{"compound": "monoclinic NiPd2CuSn4", "space_group": "C2/m", "system": "under uniaxial strain of +1.2% in the [001] direction", "method": "HSE06", "density of states within about 0.2 eV of the Fermi level [states/eV per atom]": 0.326, "energy relative to the unstrained cell [meV/atom]": 0.492, "uniaxial stress, positive in tension [GPa]": 0.525}
{"compound": "tetragonal Nb2MnIn", "space_group": "P4/mmm", "system": "(001) in-plane biaxial strain of -1.5%", "method": "PBEsol", "density of states within about 0.2 eV of the Fermi level [states/eV per atom]": 0.763, "mean Fermi velocity [10⁵ m/s]": 3.405, "energy relative to the unstrained cell [meV/atom]": 8.715, "mean in-plane stress, positive in tension [GPa]": -5.459}